DFT results

OH-covered m-HfO$_{2}$(-111) (terminal hydroxyls: 2.3 nm⁻², bridging hydroxyls: 2.3 nm⁻²), Mo(CO)6 adsorbed, surface cell area 1.31 nm²
functional: transition-state theory on r2SCAN+rVV10
remark: not checked against measurements
Arrhenius activation energy of molecular desorption at 250 °C: 0.83 eV
log10 of the prefactor of molecular desorption in s⁻¹ at 250 °C: 17.6
150 °C rate constant for desorption as the intact molecule, as log10(k/s⁻¹): 7.7
250 °C rate constant for desorption as the intact molecule, as log10(k/s⁻¹): 9.6
350 °C rate constant for desorption as the intact molecule, as log10(k/s⁻¹): 10.9
450 °C rate constant for desorption as the intact molecule, as log10(k/s⁻¹): 11.8

dried a-SiO$_{2}$ with strained, exposed Si sites and 1.4 free OH/nm², HfCl4 adsorbed, surface cell area 1.45 nm²
functional: transition-state theory on rev-vdW-DF2//r2SCAN+rVV10
remark: not checked against measurements; one patch of a glass that a learned potential made; the slab has a lower form
Arrhenius activation energy of molecular desorption at 250 °C: 0.89 eV
150 °C rate constant for desorption as the intact molecule, as log10(k/s⁻¹): 6.5
250 °C rate constant for desorption as the intact molecule, as log10(k/s⁻¹): 8.6
350 °C rate constant for desorption as the intact molecule, as log10(k/s⁻¹): 9.9
450 °C rate constant for desorption as the intact molecule, as log10(k/s⁻¹): 10.9

clean TiN(100) surface, tricarbonyl(trimethylenemethane)ruthenium adsorbed on a full inhibitor layer of 1,3-dimethylimidazol-2-ylidene (bound by IMe → C5H7N2* + ½ H2; 3.4 per nm²), surface cell area 1.78 nm²
functional: transition-state theory on r2SCAN+rVV10
remark: not checked against measurements; its electronic state is in doubt; with estimated vibrations
Arrhenius activation energy of molecular desorption at 250 °C: 0.61 eV
log10 of the prefactor of molecular desorption in s⁻¹ at 250 °C: 17.6
150 °C rate constant for desorption as the intact molecule, as log10(k/s⁻¹): 10.3
250 °C rate constant for desorption as the intact molecule, as log10(k/s⁻¹): 11.7
350 °C rate constant for desorption as the intact molecule, as log10(k/s⁻¹): 12.6